We ran rev-vdW-DF2 on the (110) InRh3Mg2 surface [P4/mmm] (8.9 Å thick layer) and found that its density of states within about 0.2 eV of the Fermi energy is 0.613 states/eV per atom.